1. GaN (gallium nitride), Ga vacancy complexed with a Sn-on-Ga substitution (V_Ga–Sn_Ga), charge +1, spin 3/2, about Cs symmetry, nucleus: Ga with 4 N at 1.93 to 1.95 Å, 3.91 Å from the atom with the most spin: PBEsol on HSE06 geometries (remark: the ground state is unsure; the isotropic part lacks core polarization) isotropic ⁶⁹Ga hyperfine coupling a -27.2 MHz, axial ⁶⁹Ga hyperfine coupling b (A∥ = a + 2b) 1.07 MHz
2. monoclinic gallium oxide, O vacancy complexed with a Be-on-Ga substitution (V_O–Be_Ga), charge 0, spin 1/2, on the Ga site with 4 O at a mean 1.84 Å and the O site with 3 Ga at a mean 1.91 Å, about Cs symmetry, nucleus: Ga with 4 O at 1.83 to 1.86 Å, 3.31 Å from the atom with the most spin, mean of 2 alike: DD-PBE0 on HSE06 geometries (remark: this charge is never the stable one; the isotropic part lacks core polarization) isotropic ⁶⁹Ga hyperfine coupling a 73.9 MHz, axial ⁶⁹Ga hyperfine coupling b (A∥ = a + 2b) 1.74 MHz